{"compound": "PtAgBi2", "space_group": "P-3m1", "system": "(10-10) face, 3.8 Å film", "method": "mBEEF", "remark": "doubtful: it includes the strain energy of another functional's geometry", "surface energy [J/m²]": 0.42}
{"compound": "InSn2Se4", "space_group": "I-42d", "method": "MS-B86bl", "electronic DOS in a window of about ±0.4 eV centered on the Fermi energy [states/eV per atom]": 0.269}
{"compound": "BaNiO3", "space_group": "P63mc", "system": "Zr substitutional on Ba (Zr_Ba), 1 in 6", "method": "TASK", "net spin magnetisation per cell [μ_B]": 1.989, "largest on-site spin moment [μ_B]": 0.613}
{"compound": "Cr4Ru8Be3Sn", "space_group": "Pm-3m", "method": "DFT-LDA", "electronic DOS in a window of about ±0.4 eV centered on the Fermi energy [states/eV per atom]": 0.785, "spin polarization P close to the Fermi level [%]": 33.93, "G_VRH [GPa]": 110.3, "polycrystalline Young's modulus (Hill) [GPa]": 292.5, "max. Γ phonon freq. (computed cell) [cm⁻¹]": 406.5, "largest on-site spin moment [μ_B]": 0.784}
{"compound": "ScZr4Cu", "space_group": "P4/mmm", "system": "(110) face, 8.9 Å film", "method": "rMS-RPBEl", "vacuum work function [eV]": 3.35}
{"compound": "Cs2AsTe3", "space_group": "P21/c", "system": "neutral Cs vacancy (7-fold site), 24-atom cell, from the pure elements", "method": "r²SCAN+D3(BJ)", "formation energy [eV]": 3.28}
{"compound": "MnCoAlB2", "space_group": "Amm2", "system": "(010) face, 8.7 Å film", "method": "SevenNet-l3i5 (machine-learned potential)", "surface energy [J/m²]": 2.64}
{"compound": "Lu2Ni2In", "space_group": "P4/mbm", "system": "(100) face, 10.8 Å film", "method": "r2SCAN meta-GGA", "surface energy [J/m²]": 1.52}
{"compound": "Sr2Ni3Pd3Sn", "space_group": "P1", "method": "optB86b-vdW", "remark": "doubtful: it includes the strain energy of another functional's geometry", "formation energy per atom [eV per atom]": -0.32}
{"compound": "MnP-type ZrTe", "space_group": "Pnma", "system": "(110) surface, 6.7 Å film", "method": "HSE06 hybrid DFT", "remark": "doubtful: the cells may differ in a second way, such as a distortion that only some of them made, so their differences needn't come from the stated change", "vacuum work function [eV]": 3.65}
{"compound": "TaW2", "space_group": "I4/mmm", "system": "neutral N at an interstitial site (N_i), 27-atom cell, W-rich", "method": "LAK", "remark": "doubtful: it includes the strain energy of another functional's geometry", "formation energy [eV]": -1.15}
{"compound": "Zr3Ti2Ag", "space_group": "P4/mmm", "system": "(110) face, 8.7 Å film", "method": "r²SCAN+SOC", "surface energy [J/m²]": 1.66}
{"compound": "Ti2TaGe2", "space_group": "P4/mbm", "method": "PET-OMAD-S (machine-learned potential)", "V/N [Å3/atom]": 15.7}
{"compound": "Ca4AgAu3Pb8", "space_group": "I-42m", "method": "HSE06 hybrid DFT", "theoretical bandgap energy [eV]": 0.00}
{"compound": "MgNbCo2", "space_group": "Fm-3m", "method": "r²SCAN+rVV10", "electronic DOS in a window of about ±0.2 eV centered on the Fermi energy [states/eV per atom]": 0.401, "mean Fermi velocity ⟨vF⟩ [10⁵ m/s]": 3.878, "spin polarization P close to the Fermi level [%]": 80.34, "largest on-site spin moment [μ_B]": 0.888}
{"compound": "AuSn", "system": "(110)-cut slab, about 15 Å thick, with Ag for the outermost Au", "method": "GGA-PBEsol", "vacuum work function [eV]": 4.19}